Calculations on tetragonal YVIr2Al (I-4m2) with BEEF-vdW yield a formation energy of -0.7 eV atom⁻¹.
With DFT-HSE06, we obtain for orthorhombic V3WSi2 (Fmm2) a formation energy of -0.4 eV atom⁻¹.
With r2SCAN+D3(BJ), we obtain for Cu2HgSiSSe3 (Cm) (remark: doubtful: it includes the strain energy of another functional's geometry) a formation energy of -0.4 eV atom⁻¹.
Calculations on orthorhombic NbRuIrCu (Pmmm) with DFT-PBEsol yield a formation energy of -0.2 eV atom⁻¹.
Calculations on orthorhombic Mo2CuB2 (Immm) with DFT-r2SCAN yield a formation energy of -0.3 eV atom⁻¹.
With DFT-r2SCAN, we obtain for rhombohedral SrPdBr6 (R-3m) a formation energy of -1.2 eV atom⁻¹.
With mBEEF, we obtain for SrMgC2O6 (R-3) (remark: doubtful: it includes the strain energy of another functional's geometry) a formation energy of -2.4 eV atom⁻¹.
Calculations on LiSr2CuSb2 (P-6m2) with PET-MAD-S 1.6 (machine-learned potential) yield a formation energy of -1.0 eV atom⁻¹.
With rev-vdW-DF2, we obtain for tetragonal VWGe2Si2 (P4mm) (remark: doubtful: it includes the strain energy of another functional's geometry) a formation energy of -0.1 eV atom⁻¹.
With r2SCAN-L, we obtain for orthorhombic WIr2 (Cmcm) (remark: doubtful: it includes the strain energy of another functional's geometry) a formation energy of -0.3 eV atom⁻¹.
Calculations on rhombohedral CrB2 (R-3m) with DFT (LDA) (remark: doubtful: it includes the strain energy of another functional's geometry) yield a formation energy of -0.5 eV atom⁻¹. Measurements on CrB2 (C32, hexagonal, P6/mmm) find a formation enthalpy of -31 kcal/mol.
Calculations on tetragonal MgGa2Al2 (I4/mmm) with DFT-r2SCAN yield a formation energy of 0.0 eV atom⁻¹.
With TM, we obtain for tetragonal Hg2SnGeAs4 (I-42m) a formation energy of 0.1 eV atom⁻¹.
Calculations on rhombohedral RuPtNiSi3 (R3m) with optB88-vdW (remark: doubtful: it includes the strain energy of another functional's geometry) yield a formation energy of -0.2 eV atom⁻¹.
With optB86b-vdW, we obtain for orthorhombic Zn2GeO4 (Pbam) (remark: doubtful: it includes the strain energy of another functional's geometry) a formation energy of -1.6 eV atom⁻¹.
With DFT-r2SCAN, we obtain for rhombohedral Al4BNSb4 (R3m) a formation energy of 0.0 eV atom⁻¹.
With DFT-PBEsol, we obtain for cubic Zr3TiN (Pm-3m) a formation energy of -0.8 eV atom⁻¹.
Calculations on trigonal PbSi2Ge3 (P3m1) with DFT-r2SCAN yield a formation energy of 0.2 eV atom⁻¹.
Calculations on MoV2C2 (R-3m) with PET-MAD-S 1.6 (machine-learned potential) yield a formation energy of -0.4 eV atom⁻¹.
Calculations on ZrNbAlC (P63mc) with r2SCAN+SOC yield a formation energy of -0.7 eV atom⁻¹.
With DFT-PBEsol, we obtain for rhombohedral NaNdSe2 (R-3m) a formation energy of -1.6 eV atom⁻¹.
With PBEsol+D3(BJ), we obtain for cubic Sr3AlO (Pm-3m) a formation energy of -1.3 eV atom⁻¹.
Calculations on orthorhombic Nb2N (Pnnm) with DFT-r2SCAN yield a formation energy of -1.0 eV atom⁻¹. Experimentally, Nb2N (Co2N type) has a formation enthalpy of -59.4 kcal/mol (298 K).
Calculations on Fe2AlGa3O8 (R-3m) with DFT-r2SCAN (remark: not the ground state) yield a formation energy of -2.0 eV atom⁻¹.